HSE06 hybrid DFT run on Al1 Ga5 P3 Sb3 (Pmm2), neutral vacant P site (Va_P) (site 2 of 3), 24-atom cell (remark: doubtful) finished: net spin magnetisation per cell = 0.000 μB, max. atomic spin moment ms = 0.000 μB
r2SCAN meta-GGA run on Ga2 La1 Pd1 Zn1 (I-4m2) finished: density of electronic states g(E) within roughly 0.2 eV on either side of the Fermi level = 0.619 states/eV per atom